Formula & Symmetry & System & Theory & Average DOS within approximately ±0.4 eV of the Fermi level [states/eV per atom] \\
\hline
Ti₂Pt₂S₃Se₅ & Pm & As incorporated on the S sublattice (site 3 of 3), 1 in 6 & DFT (LDA) & 0.364 \\